## monoclinic hafnia, complex formed by a lutetium-for-hafnium substitution and a tungsten-for-hafnium substitution (Lu_Hf–W_Hf), charge -1, spin 1, about C1 symmetry, nucleus: Hf with 7 O at 2.04 to 2.24 Å, 3.4 Å from the atom with the most spin
DD-PBE0 on HSE06 geometries results
remark: hardly checked against measurements for such a metal; the isotropic part lacks core polarization
isotropic ¹⁷⁷Hf hyperfine coupling a: 5.39 MHz
axial ¹⁷⁷Hf hyperfine coupling b (A∥ = a + 2b): 0.19 MHz